Calculated properties

YAgSe₂ [P3m1, #156] by SCAN+rVV10 -> mh* (harmonic average over directions) 0.502 m_e
Be4Zn4S5Se3 [R3m] by DFT-PBEsol -> lowest zone-center optical phonon frequency (negative if imaginary) 35.62 cm-1, ⟨ε∞⟩ 6.061, average lattice thermal conductivity at 300 K 18.97 W/mK, phonon thermal conductivity κph in the plane normal to c at 300 K 22.14 W/mK, lattice thermal conductivity in the c direction at 300 K 12.63 W/mK, mean κ_lat of the monoisotopic crystal at T = 300 K 20.56 W/mK